Simulation summary

## WMoSe<sub>4</sub> in P-6m2, neutral selenium vacancy defect (next to 3 W), 24-atom cell, chemical potentials of the pure elements
LDA results
remark: doubtful: it includes the strain energy of another functional's geometry
formation energy E<sub>f</sub>: 3.32 eV